DFT results

Si4GeSn3 (P2) / HSE06 / Hill-averaged shear modulus G<sub>H</sub>: 45.44 GPa / polycrystalline Young's modulus (Hill): 111.7 GPa / Hill-averaged Poisson ratio: 0.229 / empirical-model Hv: 6.861 GPa / longitudinal acoustic velocity (polycrystalline average): 5.412 km/s / polycrystalline shear wave velocity: 3.208 km/s
SnGe3Si6 (Imm2) / BEEF-vdW / Hill-averaged shear modulus G<sub>H</sub>: 52.18 GPa / polycrystalline Young's modulus (Hill): 126.1 GPa / Hill-averaged Poisson ratio: 0.208 / empirical-model Hv: 7.879 GPa / longitudinal acoustic velocity (polycrystalline average): 6.199 km/s
monoclinic ordered CdAs<sub>1.25</sub>P<sub>0.75</sub> (P2) / PBEsol / Hill-averaged shear modulus G<sub>H</sub>: 23.11 GPa / polycrystalline Young's modulus (Hill): 59.72 GPa / largest normal-mode wavenumber at the simulation cell's Brillouin-zone center: 368.2 cm-1 / excess enthalpy over a mechanical mixture of I4122 CdAs<sub>2</sub> and I4122 CdP<sub>2</sub>: 17.61 meV per atom / Hill-averaged Poisson ratio: 0.292 / longitudinal acoustic velocity (polycrystalline average): 3.819 km/s
monoclinic Ca<sub>2</sub>SnSeS<sub>2</sub> (C2) / PET-OMAD-S (machine-learned potential) / Hill-averaged shear modulus G<sub>H</sub>: 31.92 GPa / polycrystalline Young's modulus (Hill): 80.36 GPa / largest normal-mode wavenumber at the simulation cell's Brillouin-zone center: 234.1 cm-1 / excess enthalpy over a mechanical mixture of Immm Ca<sub>2</sub>SnS<sub>3</sub> and Immm Ca<sub>2</sub>SnSe<sub>3</sub>: 6.776 meV per atom / Hill-averaged Poisson ratio: 0.259 / longitudinal acoustic velocity (polycrystalline average): 4.981 km/s
tetragonal Mg<sub>2</sub>Cd<sub>2</sub>ZnSe<sub>5</sub> (I-4m2) / PET-MAD-S 1.6 (machine-learned potential) / Hill-averaged shear modulus G<sub>H</sub>: 18.87 GPa / polycrystalline Young's modulus (Hill): 50.30 GPa / single-crystal elastic constant C11: 80.28 GPa / single-crystal elastic constant C12: 26.53 GPa / single-crystal elastic constant C13: 42.80 GPa / single-crystal elastic constant C33: 66.44 GPa
ZnPdSb2 (P-3m1, No. 164) / SevenNet-l3i5 (machine-learned potential) / Hill-averaged shear modulus G<sub>H</sub>: 13.46 GPa / polycrystalline Young's modulus (Hill): 38.00 GPa / single-crystal elastic constant C11: 95.13 GPa / single-crystal elastic constant C12: 70.41 GPa / single-crystal elastic constant C13: 55.63 GPa / single-crystal elastic constant C33: 95.80 GPa
In2GaAlSb4 (R3m) / PET-OMAD-S+D3(BJ) (machine-learned potential) / Hill-averaged shear modulus G<sub>H</sub>: 23.10 GPa / polycrystalline Young's modulus (Hill): 59.97 GPa / single-crystal elastic constant C11: 85.60 GPa / single-crystal elastic constant C12: 33.57 GPa / single-crystal elastic constant C13: 28.60 GPa / single-crystal elastic constant C33: 93.46 GPa
monoclinic ordered As<sub>2</sub>Se<sub>1.5</sub>Te<sub>1.5</sub> (Cm) / PET-OMat-S+D3(BJ) (machine-learned potential) / Hill-averaged shear modulus G<sub>H</sub>: 23.27 GPa / polycrystalline Young's modulus (Hill): 58.81 GPa / Hill-averaged Poisson ratio: 0.264 / longitudinal acoustic velocity (polycrystalline average): 3.449 km/s / polycrystalline shear wave velocity: 1.954 km/s / θ<sub>D</sub> from the mean sound velocity: 221.1 K